| compound | theory | remark | result |
|---|---|---|---|
| the gas-phase reaction CrF → Cr + F | ωB97M(2)//PBE0-D3(BJ) | - | bond dissociation enthalpy at 298 K 487.2 kJ/mol |
| gas-phase dissociative ionization e⁻ + Ta(allyl)Cl4 → TaCl4 + allyl⁺ + 2 e⁻ | ωB97M-V//ωB97X-D3(BJ) | not checked against measurements | thermochemical threshold energy at 0 K 9.86 eV |